Simulation summary

At the r²SCAN level, polar orthorhombic (Pca21) HfO2 ((001) film at +2% biaxial strain, uniform polarization reversal through the tetragonal structure) (remark: not checked against measurements; the tetragonal structure is no minimum here, so the path may pass by others) shows a transition-state energy for polarization switching, relative to the initial polar state of 82.1 meV per formula unit and a P_s along c (ΔP/2) of 43.9 μC/cm2.
According to HSE06 on r²SCAN+rVV10 geometries, polar o-HfO₂ with 3.12% of the cations replaced by Ca and 1.56% of the O sites left vacant as compensation ((111) film, equibiaxial strain 0%, one SQS realization (Hf₃₁CaO₆₃), lowest unconstrained path found for polarization switching in 32 f.u.) (remark: not checked against measurements) has a transition-state energy for polarization switching, relative to the initial polar state of 51.0 meV per formula unit.
According to r²SCAN, Y-doped wurtzite AlN with Y on 25% of cation sites (0 GPa, one Al₃₆Y₁₂N₄₈ quasirandom supercell, lowest of the unconstrained ferroelectric switching paths found, 48 formula units) (remark: not checked against measurements) has a transition-state energy for polarization switching, relative to the initial polar state of 53.6 meV per formula unit.
At the r²SCAN level, polar orthorhombic (Pca21) Hf0.5Zr0.5O2 with Ni on 6.25% of the cation sites and compensating vacancies on 3.12% of the O sites (stress-free, one quasi-random Hf15Zr15Ni2O62 cell, uniform polarization reversal with oxygen crossing the cation planes, through Pbcm) (remark: not checked against measurements) shows a transition-state energy for polarization switching, relative to the initial polar state of 174.2 meV per formula unit, an energy difference between the reversed and initial states at fixed dopant positions of 26.1 meV per formula unit and a P_s along c (ΔP/2) of 70.7 μC/cm2.
At the r²SCAN+rVV10 level, polar orthorhombic (Pca21) ZrO₂ with Sn on 3.12% of the cation sites (zero external stress, one special quasi-random Zr₃₁SnO₆₄ cell, domain-wall-free switching with interchange of the spacer and polar layers) (remark: not checked against measurements; the band's highest image may be no saddle; another path to the same state is lower) shows a transition-state energy for polarization switching, relative to the initial polar state of 95.9 meV per formula unit.
According to PBEsol, Sc-doped wurtzite AlN with Sc on 45.8% of cation sites (zero stress, one Al₂₆Sc₂₂N₄₈ SQS supercell, coherent switching path through the planar layered-hexagonal structure) (remark: not checked against measurements) has a transition-state energy for polarization switching, relative to the initial polar state of 7.4 meV per formula unit and an energy difference between the reversed and initial states at fixed dopant positions of -1.9 meV per formula unit.
According to HSE06 on r²SCAN+rVV10 geometries, wurtzite AlN doped with In (16.7% of all cation sites), with the dopants filling adjacent c-planes in sequence (stress-free Al₄₀In₈N₄₈ supercell, coherent polarization reversal via the layered hexagonal structure) (remark: not checked against measurements) has a transition-state energy for polarization switching, relative to the initial polar state of 319.8 meV per formula unit.
According to HSE06 on r²SCAN+rVV10 geometries, polar Pca2₁ Hf₀.₅Zr₀.₅O₂ with cation-site Ta and anion-site N fractions of 6.25% and 3.12% respectively (0 GPa, one Hf₁₅Zr₁₅Ta₂O₆₂N₂ quasirandom supercell, lowest of the unconstrained ferroelectric switching paths found, 32 formula units) (remark: not checked against measurements) has a transition-state energy for polarization switching, relative to the initial polar state of 53.7 meV per formula unit.
At the LDA level, polar orthorhombic (Pca21) ZrO2 with Al on 6.25% of the cation sites and F on 3.12% of the anion sites (stress-free, one quasi-random Zr30Al2O62F2 cell, uniform polarization reversal with the polar and spacer layers swapping roles) (remark: not checked against measurements) shows a transition-state energy for polarization switching, relative to the initial polar state of 44.2 meV per formula unit, an energy difference between the reversed and initial states at fixed dopant positions of 34.1 meV per formula unit and a P_s along c (ΔP/2) of 48.3 μC/cm2.
According to r²SCAN, polar orthorhombic (Pca21) Hf₀.₅Zr₀.₅O₂ with Ti on 6.25% of the cation sites (zero external stress, one special quasi-random Hf₁₅Zr₁₅Ti₂O₆₄ cell, domain-wall-free switching with interchange of the spacer and polar layers) (remark: not checked against measurements; another path to the same state is lower) has a transition-state energy for polarization switching, relative to the initial polar state of 47.3 meV per formula unit.
According to r²SCAN+rVV10, polar Pca2₁ ZrO₂ with cation-site La and anion-site F fractions of 3.12% and 1.56% respectively (stress-free, single Zr₃₁LaO₆₃F special quasirandom structure, collective polarization reversal through the Pbcm intermediate with oxygen crossing the cation planes) (remark: not checked against measurements) has a transition-state energy for polarization switching, relative to the initial polar state of 126.0 meV per formula unit, an energy difference between the reversed and initial states at fixed dopant positions of -0.1 meV per formula unit and a P_s along c (ΔP/2) of 65.8 μC/cm2.
According to r²SCAN+rVV10, polar o-ZrO₂ with 18.8% of the cations replaced by Bi and 4.69% of the O sites left vacant as compensation (stress-free, single Zr₂₆Bi₆O₆₁ special quasirandom structure, collective polarization reversal through the Pbcm intermediate with oxygen crossing the cation planes) (remark: not checked against measurements; a more distorted form of the stress-free polar phase is lower) has a transition-state energy for polarization switching, relative to the initial polar state of 148.0 meV per formula unit, an energy difference between the reversed and initial states at fixed dopant positions of 48.6 meV per formula unit and a P_s along c (ΔP/2) of 66.8 μC/cm2.
At the r²SCAN level, polar o-ZrO₂ with 6.25% of the cations replaced by Al and 1.56% of the O sites left vacant as compensation (Zr₃₀Al₂O₆₃ SQS (one configuration), (111) film strained biaxially by 0%, collective polarization reversal, anions crossing the cation planes, Pbcm-mediated) (remark: not checked against measurements) shows a transition-state energy for polarization switching, relative to the initial polar state of 143.6 meV per formula unit, an energy difference between the reversed and initial states at fixed dopant positions of 15.1 meV per formula unit and a P_s along c (ΔP/2) of 75.1 μC/cm2.
At the LDA level, polar orthorhombic (Pca21) ZrO2 with V on 12.5% of the cation sites and compensating vacancies on 3.12% of the cation sites (stress-free, one quasi-random Zr27V4O64 cell, uniform polarization reversal with the polar and spacer layers swapping roles) (remark: not checked against measurements) shows a transition-state energy for polarization switching, relative to the initial polar state of 50.2 meV per formula unit, an energy difference between the reversed and initial states at fixed dopant positions of 17.4 meV per formula unit and a P_s along c (ΔP/2) of 46.5 μC/cm2.
According to LDA, wurtzite Al0.67Sc0.33N with La on 8.33% of the cation sites ((0001) film at 0% biaxial strain, one quasi-random Al28Sc16La4N48 cell, lowest unconstrained path found for polarization reversal in 48 formula units) (remark: not checked against measurements) has a transition-state energy for polarization switching, relative to the initial polar state of 61.0 meV per formula unit.
At the PBEsol level, B-doped wurtzite AlN with B on 4.17% of cation sites (Al₄₆B₂N₄₈ SQS (one configuration), (0001) film strained biaxially by +1%, homogeneous +P to -P or reverse switching through the layered hexagonal structure) (remark: not checked against measurements) shows a transition-state energy for polarization switching, relative to the initial polar state of 327.2 meV per formula unit and an energy difference between the reversed and initial states at fixed dopant positions of 0.0 meV per formula unit.
At the r²SCAN level, polar o-Hf₀.₅Zr₀.₅O₂ with 6.25% of the cations replaced by La and 1.56% of the O sites left vacant as compensation ((001) film, equibiaxial strain +1%, one SQS realization (Hf₁₅Zr₁₅La₂O₆₃), lowest unconstrained path found for polarization switching in 32 f.u.) (remark: not checked against measurements) shows a transition-state energy for polarization switching, relative to the initial polar state of 17.0 meV per formula unit.
According to r²SCAN+rVV10, o-Hf₀.₇₅Zr₀.₂₅O₂ (Pca2₁, polar) with 1.56% of O sites vacant and uncompensated (zero external stress, one special quasi-random Hf₂₄Zr₈O₆₃ cell, domain-wall-free switching with interchange of the spacer and polar layers) (remark: not checked against measurements; another path to the same state is lower) has a transition-state energy for polarization switching, relative to the initial polar state of 105.8 meV per formula unit.
At the r²SCAN level, polar orthorhombic HfO₂ (Pca2₁) with N on 3.12% of anion sites, charge-compensated by vacancies on 1.56% of O sites (uniform switching with interconversion of polar and spacer layers, Hf₃₂O₆₁N₂ supercell, no external stress) (remark: not checked against measurements; another path to the same state is lower) shows a transition-state energy for polarization switching, relative to the initial polar state of 87.5 meV per formula unit.
According to HSE06 on r²SCAN+rVV10 geometries, polar orthorhombic (Pca21) Hf0.5Zr0.5O2 with B on 12.5% of the cation sites and compensating vacancies on 3.12% of the O sites (stress-free, one quasi-random Hf14Zr14B4O62 cell, uniform polarization reversal through the tetragonal structure) (remark: not checked against measurements; the tetragonal structure is no minimum here, so the path may pass by others) has a transition-state energy for polarization switching, relative to the initial polar state of 102.6 meV per formula unit.
According to LDA, w-GaN with 6.25% O on the anion sublattice and 2.08% compensating vacancies on the cation sublattice (no applied stress, Ga₄₇N₄₅O₃ supercell, polarity inversion in 48 f.u. via the lowest-energy unconstrained route found) (remark: not checked against measurements) has a transition-state energy for polarization switching, relative to the initial polar state of 112.1 meV per formula unit.
According to PBEsol, Pca2_1 Hf₀.₅Zr₀.₅O₂:Ca with 3.12% Ca on the cation sublattice and 1.56% compensating plus 1.56% uncompensated V_O on the O sublattice (stress-free, single Zr₁₆Hf₁₅CaO₆₂ special quasirandom structure, collective polarization reversal through the Pbcm intermediate with oxygen crossing the cation planes) (remark: not checked against measurements) has a transition-state energy for polarization switching, relative to the initial polar state of 149.2 meV per formula unit, an energy difference between the reversed and initial states at fixed dopant positions of 8.2 meV per formula unit and a P_s along c (ΔP/2) of 66.3 μC/cm2.
At the r²SCAN level, wurtzite GaN co-doped with Zn (25% of cation sites) and Si (25% of cation sites) (zero stress, one Ga₂₄Zn₁₂Si₁₂N₄₈ SQS supercell, coherent switching path through the planar layered-hexagonal structure) (remark: not checked against measurements) shows a transition-state energy for polarization switching, relative to the initial polar state of 500.9 meV per formula unit, an energy difference between the reversed and initial states at fixed dopant positions of 10.9 meV per formula unit and a P_s along c (ΔP/2) of 138.0 μC/cm2.
According to r²SCAN, HfO₂ (polar orthorhombic, No. 29) doped with In and Ta on 6.25% and 6.25% of the cation sites respectively (fully relaxed, one Hf₂₈In₂Ta₂O₆₄ SQS, uniform switching through the tetragonal P4_2/nmc structure) (remark: not checked against measurements) has a transition-state energy for polarization switching, relative to the initial polar state of 79.5 meV per formula unit, an energy difference between the reversed and initial states at fixed dopant positions of -1.6 meV per formula unit and a P_s along c (ΔP/2) of 51.7 μC/cm2.